- fluorinated monoclinic HfO₂(1̄11) surface (18.3 F/nm²), O atom (bonded to 2 O) of intact adsorbed O3, at a coverage of 0.76/nm²: HSE06 ΔSCF on r2SCAN+rVV10 geometries (remark: not checked against measurements; the surface is metastable, as it has a lower form; less sure, as electrons probably drifted into a level that the hole pulls down; functionals disagree widely) ΔBE(O 1s) relative to the O atom bonded to 2 O atoms in O₃(g) -1.50 eV